{"compound": "KSn2AsBr2", "space_group": "P-6m2, #187", "system": "(11-20) surface plane, 4.2 Å thick layer", "method": "DFT (PBEsol)", "ionization energy [eV]": 4.50}